First-principles data

## rock-salt ScP (Fm-3m), (1 1 0) slab, 3.7 Å film
PBEsol results
electron affinity: 4.01 eV